DFT results

According to detailed balance with unit sticking on RPBE//rev-vdW-DF2, AlH2I on the mixed aluminum/scandium-terminated Al3Sc (111) surface (remark: the same calculation in rev-vdW-DF2 missed its lab check on binding energies; some starts fell apart, so it may be short-lived) has a log10 k_des(200 °C) in s⁻¹ of 4.7, a log10 k_des(300 °C) in s⁻¹ of 6.8 and a log10 k_des(400 °C) in s⁻¹ of 8.2.